DFT results

Ag9Cu [P4/mmm] by PET-OMat-S (machine-learned potential) (remark: without LO-TO splitting) → highest zone-center phonon 179 cm⁻¹
Ba2C2Te [C2/m] by DFT-HSE06 (remark: without LO-TO splitting) → highest zone-center phonon 1924 cm⁻¹
ScGe2SbSeS4 [Cm] by DFT-PBEsol (remark: without LO-TO splitting) → highest zone-center phonon 289 cm⁻¹
Sn3S2Se2Te2 [P3m1] by rVV10 (remark: without LO-TO splitting) → highest zone-center phonon 267 cm⁻¹